* 3R-molybdenum disulphide, (0001)-plane biaxial strain: +1.5%, cell clamped out of plane: SevenNet-l3i5+D3(BJ) (machine-learned potential) E_strain 6.581 meV/atom, average of the two in-plane principal stresses (tension taken as positive) 3.892 GPa
* InZn₃ (Pm3̄m, no. 221): DFT-PBEsol ρ 7.640 g/cc, ⟨dNN⟩ 2.880 Å, unit-cell parameter a 4.073 Å, average of the 12 shortest interatomic distances from the Zn site 2.880 Å
* TlKCl₂ (P3̄m1, no. 164): RPBE ΔHf -1.51 eV atom⁻¹
* Sn₂Cu₃Ag₃ (Pm, no. 6): DFT (r2SCAN) N(E) within ~0.2 eV of EF 0.279 states/eV per atom